First-principles data

SrZnSn(PO4)2 in #2; r²SCAN; electron DOS mass m_de 5.6 mₑ; N_C (300 K) 3.3e+20 cm^-3; energy separation between the two lowest conduction bands 0.40 eV; effective hole mass 3.7 mₑ; effective hole mass for density of states calculations 7.2 mₑ; effective density of states in the valence band at 300 K 4.8e+20 cm^-3
Sr2CaYS4 in P2/m; r²SCAN; Y 4d orbital occupancy per atom 2.0; S 3p orbital occupancy per atom 5.2; occupied S 3p band center relative to the Fermi level -4.69 eV